Calculated properties

HSE03 predicts that Ga4Al6P2Sb3As5 [C2] (remark: doubtful: it includes the strain energy of another functional's geometry) has a Ga₂Al₃PAs₄–Ga₂Al₃PSb₄ mixing energy (Imm2 endmembers as reference) of 17.88 meV atom⁻¹.